Al$_{3}$Ag$_{3}$WTi (#47) was studied in DFT-PBEsol, where its a equals 3.960 Å, its cell parameter along the b axis equals 4.104 Å, its cell length c equals 7.841 Å, its ρ equals 8.291 g/cm3, its mean nearest-neighbour (NN) spacing equals 2.754 Å and its mean bond length at the W site for 12-fold coordination equals 2.802 Å. HMnNiO$_{3}$ (#36) was studied in hybrid DFT (HSE06), where its a equals 2.856 Å, its cell parameter along the b axis equals 14.59 Å and its cell length c equals 5.285 Å. Zn$_{4}$RhY (#216) was studied in DFT (r2SCAN), where its a equals 7.180 Å. Fe incorporated on the Ge sublattice ($\mathrm{Fe_{Ge}}$) in GeAs$_{2}$Te$_{4}$ (#166) (1 in every 4 substituted) was studied in r2SCAN+rVV10, where its a equals 4.073 Å, its cell length c equals 40.01 Å, its ⟨d⟩ from the doped site to its 6 NNs equals 2.806 Å and its ΔV$_{atom}$/V$_{atom}$ equals -1.369 %. Within DFT (r2SCAN), Rb incorporated on the Ba sublattice ($\mathrm{Rb_{Ba}}$) in Ruddlesden-Popper dibarium stannate (1 in every 10 substituted) is found to have an a of 4.164 Å, a cell length c of 13.34 Å, a ⟨d⟩ from the doped site to its 9 NNs of 2.971 Å and a ΔV$_{atom}$/V$_{atom}$ of 0.496 %. In incorporated on the Sn sublattice ($\mathrm{In_{Sn}}$) in SnCuRhMg (#216) (x_In = 12.5%) was studied in DFT (r2SCAN), where its a equals 6.308 Å, its ⟨d⟩ from the doped site to its 8 NNs equals 2.753 Å and its ΔV$_{atom}$/V$_{atom}$ equals 0.007 %. ScYB$_{4}$ (#191) was studied in DFT (r2SCAN), where its a equals 3.215 Å and its cell length c equals 7.414 Å. Within DFT-PBEsol, P incorporated on the As sublattice ($\mathrm{P_{As}}$) (site 1 of 3) in Ni$_{3}$MnCa$_{2}$As$_{4}$ (#21) (1 in every 12 substituted) is found to have an a of 5.754 Å, a cell parameter along the b axis of 5.763 Å, a cell length c of 9.714 Å, a ⟨d⟩ from the doped site to its 4 NNs of 2.258 Å and a ΔV$_{atom}$/V$_{atom}$ of -0.815 %.